Simulation summary

The initial uptake of tricarbonyl(1,3-cyclohexadiene)ruthenium with no inhibitor on pristine Ru(0001) compared to a-HfO₂ with a surface OH density of 6.7 per nm² (precursor supplied at 10 Pa) was studied in transition-state theory on r2SCAN+rVV10 (no better than guessing on published processes) (remark: this method missed its lab check on sticking probabilities; first steps on ideal surfaces, not a film's selectivity; one patch of a glass that a learned potential made; this approach missed its lab check on selectivity; uptake on Ru(0001) may be too high), where its log10[uptake rate on Ru(0001) / uptake rate on HfO₂] at 150 °C equals 10.8, its log10[uptake rate on Ru(0001) / uptake rate on HfO₂] at 250 °C equals 9.7 and its log10[uptake rate on Ru(0001) / uptake rate on HfO₂] at 350 °C equals 9.0.